Computed values

Si–N bond-breaking reaction of Si(NHSiH3)(OH)2-NHSiH3 (a cluster representing silicon nitride) with HF and H3PO4 in water, 3 further explicit waters, etchant at 1 mol/L, its parts already together, associative path
functional: ωB97M-V/C-PCM//B3LYP-D4
remark: this method missed its lab check; the change with temperature is unreliable; ωB97M-V's Si-N barriers are far below those from measured etch rates
log10 of the Eyring rate per bond in s⁻¹ (80 °C, 1 mol/L of preassociated etchant): 5.3
log10 of the Eyring rate per bond in s⁻¹ (160 °C, 1 mol/L of preassociated etchant): 4.6

a single Rh adatom at an A step (with a square microfacet) of Hf(0001)
functional: PBEsol
remark: the same calculation in r2SCAN+rVV10 missed its lab check on barriers
hopping barrier on the upper terrace: 0.430 eV
hopping barrier along the step's foot: 0.742 eV
barrier for descending the step by a hop, from its upper edge: 0.840 eV
Ehrlich-Schwoebel barrier by a hop (descent saddle less terrace saddle): 0.382 eV
barrier for descending the step by exchange, from its upper edge: 0.697 eV
Ehrlich-Schwoebel barrier by exchange (descent saddle less terrace saddle): 0.239 eV

SiH3N(CH3)2 adsorbed on Ni/Si-terminated NiSi(111) precovered with 3.5 N(CH3)2 per nm², 1.16 nm² cell
functional: rev-vdW-DF2
remark: this method missed its lab check on clean surfaces; an adsorbed state may be short-lived; it may split as it lands; it binds differently on the clean surface
change in adsorption energy from the clean surface (positive if weaker): 0.85 eV

amorphous indium-gallium oxide (1:2 In:Ga), O atom (bonded to 1 In and 3 Ga; 2.75 Å from the defect) at an O vacancy holding two H (charge +2; as one H on metal and a hydroxyl; the missing O was bonded to 2 In and 1 Ga; nearest metals Ga at 1.9 Å, In at 2.7 Å, Ga at 3.0 Å, Ga at 3.2 Å and In at 3.4 Å)
functional: LAK on r²SCAN geometries
remark: such values missed their lab check; a learned potential made the glass
quadrupole coupling C_Q of ¹⁷O: 1.98 MHz

Mo(110), with half a layer of O in threefold hollows (2×1), then modified (added Cl: 7.2 per nm²), recoil ejection of Cl from the surface, kick along the outward normal to the Cl atom, which has 3 Cl-Mo bonds to the surface and is outermost, 1.12 nm² cell at 0 K, one trajectory after a recoil of 3.317 eV
functional: r²SCAN molecular dynamics
remark: the fragment may still share charge with the slab where its flight was stopped
greatest force pulling the Cl back: 1.53 eV/Å
rise of the Cl at the greatest force: 0.66 Å
angle of its flight from the normal (as the Cl comes clear): 17 degrees
kinetic energy of its lateral motion (as the Cl comes clear): 0.06 eV
kinetic energy of the slab (as the Cl comes clear): 0.17 eV
largest displacement in the slab (as the Cl comes clear): 0.29 Å

IGZO (P2/m, #10), (O_{i}–Al_{Ga}) defect complex, with its cations ordered, net spin 1 μB at charge +1 and 0 μB at charge 0
functional: DD-r²SCAN
transition level above valence band (+1/0): 1.27 eV
transition level below conduction band (+1/0): 2.82 eV

protonolysis reaction GeH4(g) + CH3CH(CH3)OH(g) → GeH3OCH(CH3)2(g) + H2(g)
functional: PBE0-D3(BJ)//ωB97X-D3(BJ)
reaction enthalpy at 298 K: -5.8 kJ/mol

rhenium (P6_3/mmc, #194), Ir_{Re} center
functional: r²SCAN
Bader charge of Ir: -0.79 e
magnetic moment of Ir: 0 μB
relaxation volume: -0.9 Å³
shortest Ir-Re distance: 2.73 Å

monoclinic hafnium dioxide (P2_1/c, #14), (H_{i}–Ta_{Hf}) defect complex, charge -1, spin 1/2, about C1 symmetry, nucleus: O with 2 Hf at 2.01 to 2.09 Å, 1 Ta at 2.09 Å and 1 H at 2.14 Å, 2.09 Å from the atom with the most spin
functional: HSE06
isotropic ¹⁷O hyperfine coupling a: 2.83 MHz
axial ¹⁷O hyperfine coupling b (A∥ = a + 2b): -4.15 MHz
quadrupole coupling eQVzz/h of ¹⁷O: -2.03 MHz
field-gradient asymmetry η: 0.78
net spin on the atom (in its Voronoi cell): 0.039 electrons
net p spin on the atom (in its PAW sphere): 0.007 electrons

[Ce(C6H15NO3)(H2O)5]3+ (solvent: water), capped square antiprismatic, doublet, ligand bound by 3 alcohol OH and 1 amine N, protonated at coordinated alcohol O ×3; ligand, in any protonation state: triethanolamine
functional: B3LYP-D4/C-PCM with no outer waters
highest harmonic wavenumber: 3846 cm-1

cleavage of the Si-N bond in Si(NH2)F2-NHSiH3 (Si3N4 cluster model) by aqueous F⁻ in the presence of NH4⁺, 3 further explicit waters, etchant at 1 mol/L, its parts already together, associative path
functional: ωB97M-V/SMD//B3LYP-D4
remark: this method missed its lab check; the vibrations don't confirm a saddle
Gibbs energy of the first transition state relative to the separated reactants (Si-F forms, 25 °C): 28.0 kJ/mol

antipolar orthorhombic (Pbca) Hf0.5Zr0.5O2 with Zn on 3.12% of the cation sites and compensating vacancies on 1.56% of the O sites, clamped to the polar phase's (111) plane at +2% biaxial strain, in its own lowest orientation, one quasi-random Zr16Hf15ZnO63 cell
functional: LDA
remark: not checked against measurements
shortest edge of the pseudocubic cell: 5.023 Å
middle edge of the pseudocubic cell: 5.060 Å
longest edge of the pseudocubic cell: 5.239 Å

Ga vacancy near the pseudomorphic Al0.5Ga0.5N/GaN(0001) interface, 3.6 Å into the GaN from interface 1, the Ga face, (0001), of GaN against Al0.5Ga0.5N, at a site bonded to 4 N
functional: HISS
remark: one site in one model; a metastable level in HSE06; the defect moves or rebonds away from this site; a broken-symmetry spin state; the same calculation in HSE06 missed its lab check
transition level above valence band of GaN (+2/+1): 0.33 eV

parallel bilayer MoSi2N4, AbBcBbA BcCaCcB → AbBcBbA CaAbAaC sliding, at -2% biaxial strain, sites lettered from the bottom, anions in capitals
functional: optB86b-vdW
remark: not checked against measurements
lattice constant (fixed at the lone layer's with this strain): 2.845 Å
change in the electrostatic potential step (vacuum above minus below): -215.6 mV
switchable 2D polarization (half the magnitude of the change in the vertical dipole per area): 0.955 pC/m
peak interlayer shear stress: 426 MPa
2D elastic constant C11 of one layer: 604.9 N/m
2D elastic constant C12 of one layer: 192.5 N/m

gallium(III) arsenide, (Ga_{As}–Ga_{As}) defect complex, charge -1, spin 1/2, about C1 symmetry, nucleus: Ga with 3 As at 2.45 Å and 1 Ga at 2.55 Å, 2.55 Å from the atom with the most spin
functional: DD-PBE0 on HSE06 geometries
remark: sensitive to the k-mesh
net spin on the atom (in its Voronoi cell): 0.152 electrons

amorphous phase of Na2Si2O5, one H2O molecule, at one cell's bottleneck, in a ring of 1 Na, 5 Si and 6 O atoms, centred 2.21 Å from the nearest atom of the undisturbed glass, closest contact H to O 1.58 Å
functional: r²SCAN on r²SCAN+rVV10 geometries
remark: not checked against measurements; a learned potential made the glass; for the intact gas, which may also react with the glass; a lower path may be missing
barrier to permeation (highest point of the easiest path through the glass, relative to the free gas): 0.24 eV
barrier to diffusion (highest point of the easiest path through the glass, relative to the lowest site): 1.38 eV

TiTaN2 (I41/amd), In on Ta's site, an ordered alloy
functional: r²SCAN
remark: not checked against measurements
solution energy (against bulk In and bulk Ta): 3.68 eV

GaSb (F-43m) with Si on 3.12% of the Sb sites (5.5×10²⁰ cm⁻³), periodic array of neutral dopants, at the undoped r2SCAN+rVV10 lattice, no spin-orbit coupling
functional: r²SCAN
remark: not checked against measurements
energy of the conduction valley at L relative to the band edge (undoped host): 0.194 eV
change on doping in the energy of the conduction valley at L relative to the band edge: -0.010 eV
energy of the conduction valley at 0.81 of the way from Γ to X relative to the band edge (undoped host): 0.557 eV
change on doping in the energy of the conduction valley at 0.81 of the way from Γ to X relative to the band edge: -0.013 eV

(CH3)3CNH2* on Cl-precovered Ru(0001), 5.9 Cl nm⁻², 1.02 nm² cell
functional: optB88-vdW//rev-vdW-DF2
remark: the same calculation in rev-vdW-DF2 missed its lab check on clean surfaces
adsorption energy (negative if bound): -1.45 eV
change in adsorption energy from the clean surface (positive if weaker): 0.03 eV

GaAlAs2 (P-4m2) with S on 6.25% of the As sites (1.4×10²¹ cm⁻³), ordered alloy, periodic array of neutral dopants, at the undoped r2SCAN lattice, no spin-orbit coupling
functional: r²SCAN
remark: not checked against measurements
Fermi level above the conduction band edge (undoped host with as many electrons in rigid bands): 0.552 eV
density of states at the Fermi level (undoped host with as many electrons in rigid bands): 7.2e+21 per eV per cm³

Al(acac)(CH3)2* → Al(acac)(CH3)* + CH3* step on platinum (111), acac: acetylacetonate
functional: optB88-vdW//rev-vdW-DF2
remark: this method puts whole depositions too far uphill; a bond is so stretched that an adsorbate may be little more than its pieces
reaction energy (each species adsorbed separately): -1.19 eV

magnesium fluoride (P4_2/mnm, #136), rutile-type structure, in tension along [110], other stresses relaxed
functional: r²SCAN
remark: past the first instability in r2SCAN
stiffness of the softest long-wavelength acoustic wave (at 10% tensile strain): 20.7 GPa
stiffness of the softest long-wavelength acoustic wave (at 12.5% tensile strain): 19.0 GPa

reaction Hf(MeCp)2* → Hf(MeCp)* + (MeCp)* on Hf/N-terminated HfN(100)
functional: r²SCAN+rVV10//rev-vdW-DF2
remark: this method puts whole depositions too far uphill
reaction energy (each species adsorbed separately): 0.11 eV

process SiH2F(SiH3) + H2O → SiHF(OH)(SiH3) + H2 in the aqueous phase, undissociated molecules at 1 mol/L in pure water, no explicit solvent
functional: ωB97M-V/C-PCM//B3LYP-D4
remark: checked against only a few measurements
Gibbs energy of reaction at 25 °C: -88.4 kJ/mol

the reactant complex of the gas-phase protolysis RuCl4 + CH3CH(CH3)OH → Ru(CH3CH(CH3)O)Cl3 + HCl, singlet
functional: PW6B95-D3(BJ)//ωB97X-D3(BJ)
remark: not checked against measurements; a ground state's spin is unsure
enthalpy at 298 K relative to the separated reactants: -65.8 kJ/mol

InAs (F-43m) at a substitutional Tl doping level of 2.8×10²⁰ cm⁻³ (In-site dopant fraction x = 1.56%), periodic array of neutral dopants, at the undoped r2SCAN+rVV10 lattice, no spin-orbit coupling
functional: LAK on r²SCAN geometries
remark: not checked against measurements
dopant scattering potential for electrons (rms matrix element times cell volume, between states 0.45 Å⁻¹ apart and 1.25 eV from the band edge): 80 eV Å³

bare wurtzite ZnO(10-10), reaction ZrCl4 → ZrCl3* + Cl* (dissociative adsorption), 1.34 nm² cell
functional: RPBE//r²SCAN+rVV10
remark: not checked against measurements
adsorption energy before reaction (negative if bound): -2.00 eV
reaction energy (from the separated reactants to the product): -1.85 eV

OSG (SiCOH) with a Si-CH2-Si to Si-O-Si ratio of 1:3 (Si32C16O48H32 cell), reaction Si-O + CH3OH → Si-OCH3 + H-O of one molecule with one Si-O bond, at one 1.64 Å bond picked for a low transition state, with the attacked Si bonded to 3 O and 1 C, and the leaving O to 2 Si at an angle of 131° to the bond
functional: r²SCAN+rVV10
remark: this method missed its lab check on reaction energies; the glass is a bond-switching model
reaction energy (from the free gas and the empty glass, negative if favourable): 0.25 eV

F-bearing amorphous SiO2, rearranged, one impact of a neutral 25 eV Ar atom, incident along the normal, aimed at a point 0.1 Å from the highest atom, which is F, on a line that passes 0.10 Å from F 0.8 Å above the top and 1.02 Å from Si 0.4 Å below the top, slab at 0 K
functional: RPBE on r²SCAN geometries
remark: not checked against measurements; a longer run might end differently; the slab is thin for this impact; one trajectory, not a mean; a learned potential made the glass
lasting energy change (of the relaxed slab and whatever left it, at rest, over the untouched slab and the free projectile): 4.61 eV

the aqueous cleavage of the Si-C bond of Si(OH)3-CH3 (a cluster model of a low-k organosilicate) by acid hydrolysis with H3O⁺, 2 further explicit waters, etchant at 1 mol/L, dissociative path
functional: DLPNO-CCSD(T)/CBS//B3LYP-D4 plus ωB97M-V/SMD solvation
remark: this method missed its lab check; probably too high, as the hydronium must stay beside the bond
Gibbs energy of the reactant complex relative to the separated reactants (25 °C): 25.0 kJ/mol
Gibbs energy of the first transition state relative to the separated reactants (Si-C breaks and H transfer, 25 °C): 170.8 kJ/mol
Gibbs energy of the first intermediate relative to the separated reactants (with the bond broken and nothing in its place, 25 °C): 129.5 kJ/mol
Gibbs energy of the second intermediate relative to the separated reactants (with the bond broken and nothing in its place, 25 °C): 142.4 kJ/mol
Gibbs energy of the third transition state relative to the separated reactants (Si-O forms and 2 H transfers, 25 °C): 150.3 kJ/mol
Gibbs energy of the product complex relative to the separated reactants (25 °C): -55.0 kJ/mol

amorphous phase of TiO2, one N2 molecule, at one cell's lowest site, centred 2.24 Å from the nearest atom of the undisturbed glass, closest contact N to Ti 2.36 Å
functional: r²SCAN on r²SCAN+rVV10 geometries
remark: not checked against measurements; a learned potential made the glass; bonds of the glass change
solution energy (from the free gas, negative if bound): 1.61 eV

dimerized (100) face of Si0.5Ge0.5, each dimer carrying OH on its silicon atom and H on its germanium atom, with the OH groups zigzagging from side to side along the row, Cl atom (bonded to Hf; one of 4 alike) of intact adsorbed HfCl4, coverage 0.82 per nm²
functional: r²SCAN+rVV10
remark: one random arrangement of the alloy
bond length Cl-Hf: 2.34 Å
height above the adsorbate-free surface's top heavy atom: 2.8 Å